First-principles data

Mn5Co6Al (Cmmm) / r²SCAN / slope of ln(magnetic moment) vs. ln(volume): 0.30 / modulus of hydrostatic compression: 203 GPa
BaPd2SnSb (P4/nmm) / r²SCAN / optical absorption per unit volume of a small spherical particle in water between 400 and 700 nm: 28 μm²/μm³ / optical absorption per unit volume of a small spherical particle in water between 700 and 1350 nm: 5.8 μm²/μm³